Simulation summary

PBEsol on HSE06 geometries predicts that Ir on Si's site in alpha-quartz SiO2 [P3221] (charge -3, spin 1, about C1 symmetry, nucleus: O with 1 Si at 1.69 Å and 1 Ir at 1.91 Å, part of the defect, 1.91 Å from the atom with the most spin) (remark: the ground state is unsure; the sign means little, as η is near 1) has a quadrupole coupling eQVzz/h of ¹⁷O of -6.06 MHz.
PBEsol on HSE06 geometries predicts that Au_i in m-hafnium dioxide (charge 0, spin 1/2, about C1 symmetry, nucleus: O with 4 Hf at 2.13 to 2.33 Å, 2.95 Å from the atom with the most spin) (remark: this charge is never the stable one; the sign means little, as η is near 1) has a quadrupole coupling eQVzz/h of ¹⁷O of 0.26 MHz.